crystal  space group  case  functional  computed band gap [eV]
ZrRuSr2O6  I4/m  -  PBEsol  0.00
W3TaS8  Pmm2  at 2 GPa  rSCAN  0.00